DFT results

Crystal, Symmetry, System, Method, Result, measured
TiNiCuAl, #187, -, HISS, mean density of states in a window of roughly ±0.2 eV centred on EF 0.480 states/eV per atom, -
hcp Au, P63/mmc, -1% uniaxial strain along [11-20], DFT (LDA), mean density of states in a window of roughly ±0.2 eV centred on EF 0.283 states/eV per atom; mean magnitude of the group velocity on the Fermi surface 13.53 10⁵ m/s, -
AgAl7, #65, -, SG4, mean density of states in a window of roughly ±0.2 eV centred on EF 0.329 states/eV per atom, -
LaYRu2Co2B4, C222, -0.75% uniaxial strain along [100], DFT (LDA), mean density of states in a window of roughly ±0.2 eV centred on EF 0.292 states/eV per atom, -
YRuZnSi2, #119, -, hybrid DFT (HSE06), mean density of states in a window of roughly ±0.2 eV centred on EF 0.536 states/eV per atom, -
Ag2B, #58, keeping the Pt2B lattice, HSE12, mean density of states in a window of roughly ±0.2 eV centred on EF 0.408 states/eV per atom, -
CoPd3, #221, -, MVS, mean density of states in a window of roughly ±0.2 eV centred on EF 1.536 states/eV per atom; near-EF spin polarization -82.17 %; max. atomic spin moment ms 2.319 μB, "CoPd3 (phase not stated): ordered moment 2 μB (for Co, neutron diffraction)"
Pd8Ga, I4/mmm, -, hybrid DFT (HSE06), mean density of states in a window of roughly ±0.2 eV centred on EF 0.733 states/eV per atom, -